Computed values

clean Ta(110), reaction HfCl4 → HfCl3* + Cl* at a full inhibitor layer of aniline (bound by aniline → C6H6N* + ½ H2; 2.4 per nm²), lateral cell area: 1.23 nm² | r²SCAN+rVV10 (remark: an unconfirmed saddle) | atoms-in-molecules (AIM) charge of the reacting Ta atom at the transition state: 0.31 e | atoms-in-molecules (AIM) charge of the reacting Hf atom at the transition state: 2.36 e | atoms-in-molecules (AIM) charge of the reacting Cl atom at the transition state: -0.72 e
amorphous WO3 with 4.1 OH per nm² (a model of tungsten's native oxide), reaction O-H* + HfCl4 → O-HfCl3* + HCl at a full inhibitor layer of butylphosphonic acid (bound by BuPO3H2 + OH* → PC4H10O3* + H2O; 1.4 per nm²), less one molecule per cell,, 1.46 nm² cell | r²SCAN+rVV10 (remark: not checked against measurements; one patch of a glass that a learned potential made) | apparent barrier (transition state vs. separated reactants): -0.62 eV | energy barrier with respect to the adsorbed state: 0.55 eV | ΔE<sub>TS</sub> = E<sub>TS</sub>(with inhibitor) − E<sub>TS</sub>(without inhibitor), best site on each surface: 0.21 eV | energy of the adsorbed products relative to the separated reactants: -0.98 eV | reaction energy from the separated reactants to the separated products: -0.91 eV